Simulation summary

HSE06 hybrid DFT run on SbSi₂Te₃Y₆ (P1̄), neutral antisite Sb on the Te sublattice (site 1 of 2), 36 atoms per supercell, pure elements as reference (remark: doubtful: it includes the strain energy of another functional's geometry) finished: formation enthalpy = 0.65 eV
DFT (PBEsol) run on SnGeSe2, Br substituting for Se (next to 2 Ge and 1 Sn) in a sheet, 1 in 16 (remark: doubtful: the result may have an error that comes from the set-up or the analysis) finished: ⟨d_NN⟩ (dopant site, 3-fold coordination) = 2.921 angstrom
r2SCAN meta-GGA run on S₄ScY₄ (I4/m), (110) face, 11.9-Å-thick slab finished: density of electronic states g(E) within roughly 0.2 eV on either side of the Fermi level = 0.675 states/eV per atom
HISS run on BaF₆Os (R3̄m) finished: maximum local spin moment = 1.281 μ_B
r2SCAN meta-GGA run on In₂N₇Sc₃Y₂ (I4mm), C substituting for N (next to 1 In and 5 Sc), 7.14% C doping (remark: doubtful) finished: total spin moment m_s of the cell = 0.400 μ_B, maximum local spin moment = 0.086 μ_B
DFT (PBEsol) run on Co₄Cu₃NiP₄ (I4̄2m) finished: V/N = 11.0 Å3/atom
r2SCAN meta-GGA run on AlBaFSi (P4/nmm), (101) face, 11.5-Å-thick slab finished: valence band maximum below the vacuum level = 3.81 eV
SevenNet-0 (machine-learned potential) run on MgYAuAg (F-43m) finished: longitudinal acoustic velocity (polycrystalline average) = 3.310 km/s, transverse sound velocity v_t of the polycrystalline aggregate = 1.263 km/s, Debye temperature derived from elastic moduli = 154.0 K
r2SCAN+D3(BJ) run on HfTiPt2Se8 (C2), neutral Hf-on-Pt antisite (site 2 of 2), 36-atom cell, from the pure elements finished: formation enthalpy = -3.34 eV
PET-OMat-S (machine-learned potential) run on Co₃Mn₄Rh (I4/mmm), (100) face, 4.0-Å-thick slab finished: surface energy per unit area = 2.32 J/m^2
DFT (PBEsol) run on AsC₂Cr₄Ge (P6̄m2) (remark: doubtful: the cells may be in different spin or electronic states, so their differences needn't come from the stated change) finished: density of electronic states g(E) within roughly 0.4 eV on either side of the Fermi level = 0.931 states/eV per atom, spin polarization near E_F = 0.16 %, maximum local spin moment = 0.472 μ_B
MACE-MPA-0 (machine-learned potential) run on AlAsGa₂S₂Te (Cm) finished: bulk modulus = 47 GPa